At the r2SCAN meta-GGA level, Sn₄SSeTe₂ (Cmmm, No. 65) (pressure: 1 GPa) shows a d_max from Sn to its first coordination shell of 3.165 Å and a ΔV/V of -1.969 %.

At the DFT-LDA level, MgCo₂F₆ (P-31m, No. 162) shows a computed E_gap of 0.00 eV.

According to r2SCAN meta-GGA, Pd₁₂AuSn₃ (P4/mmm, No. 123) (uniaxially strained by -1% along [001]) has a computed E_gap of 0.00 eV.

At the DFT (PBEsol) level, Cd₃Zn₃SSe₅ (P3m1, No. 156) shows a formation enthalpy of -0.59 eV/atom.

According to r2SCAN meta-GGA, SnO₂ (Ama2, No. 40) (remark: doubtful: two programs disagree under PBEsol) has a k at 193 nm of 0.307.

According to r2SCAN meta-GGA, ZrTiGeSi₃ (C2, No. 5) ([001] axis strained by +3.6%, remaining dimensions unchanged) has an average nearest-neighbour interatomic distance of 2.667 Å, a minimum first-shell distance around Ge of 2.634 Å and a d_max from Ge to its first coordination shell of 3.442 Å.

According to PBEsol+SOC, half-Heusler NdNiBi has a density of states within about 0.2 eV of the Fermi energy of 1.863 states/eV per atom, a maximum local spin moment of 2.924 μ_B and a max. abs. orbital moment on a single atom of 2.584 μ_B.

According to r2SCAN meta-GGA, Ti3Al (P63/mmc) (+0.5% biaxial strain in the (11-20) plane) has an elastic strain energy of 0.558 meV/atom and an average in-plane stress (tensile positive) of 1.107 GPa.

At the DFT (PBEsol) level, Sr₂Pd₃Ag₄ (Fmmm, No. 69) shows a volume of 19.7 A^3/atom.

According to EAM (force field), FeCoPtNi (Pmmm, No. 47) (-0.5% (001) biaxial strain) has a volume of 11.7 A^3/atom.

According to r2SCAN+rVV10, Nb₆MoRu (I4/mmm, No. 139) (+3.6% shear deformation between [110] and [001]) has a density of states within about 0.2 eV of the Fermi energy of 0.627 states/eV per atom.

According to DFT-LDA, NiSi (Pmmn) (+2.25% shear strain between [001] and [010]) has a density of states within about 0.2 eV of the Fermi energy of 0.279 states/eV per atom and a mean Fermi velocity ⟨vF⟩ of 5.880 10⁵ m/s.